At the DFT-PBEsol level, tetragonal HfZrAu2 [P4mm] shows a B_0 of 151 GPa.

At the DFT (LDA) level, tetragonal CsCaHF2 [P4/mmm] shows a B_0 of 49 GPa.